{"compound": "RbCuZrS3", "space_group": "No. 62", "system": "(1 0 0) surface", "method": "r2SCAN", "ionisation energy [eV]": 1.44}
{"compound": "MgRuSi", "space_group": "No. 62", "method": "r2SCAN", "density ρ [g/cm³]": 5.56, "E_hull (compound itself excluded from the hull) [meV atom⁻¹]": -67, "cohesion energy [eV/atom]": 4.74, "total DOS at the Fermi energy [per eV per atom]": 0.36}
{"compound": "Ba2BiScO6", "space_group": "No. 225", "method": "r2SCAN", "density ρ [g/cm³]": 7.04, "E_hull (compound itself excluded from the hull) [meV atom⁻¹]": -98, "cohesion energy [eV/atom]": 5.42}
{"compound": "TiAg2Al5", "space_group": "Pmma", "method": "r2SCAN", "density ρ [g/cm³]": 5.17, "E_hull (compound itself excluded from the hull) [meV atom⁻¹]": 37, "cohesion energy [eV/atom]": 3.75, "total DOS at the Fermi energy [per eV per atom]": 0.31}
{"compound": "BaAg5", "space_group": "P6/mmm", "method": "r2SCAN", "ΔE_f [eV/atom]": -0.16}
{"compound": "GeAs", "space_group": "Cmc21", "method": "r2SCAN", "magnetization M [μ_B/atom]": 0.00}
{"compound": "Co3Ge4", "space_group": "C2/m", "method": "r2SCAN", "density ρ [g/cm³]": 7.90, "E_hull (compound itself excluded from the hull) [meV atom⁻¹]": 76, "cohesion energy [eV/atom]": 4.24, "total DOS at the Fermi energy [per eV per atom]": 0.52}
{"compound": "K5NaLiAl3Ge2O12", "space_group": "No. 1", "method": "HSE06", "calculated smallest direct band-gap energy E_g,dir [eV]": 4.84, "calculated fundamental gap including spin–orbit effects [eV]": 4.84}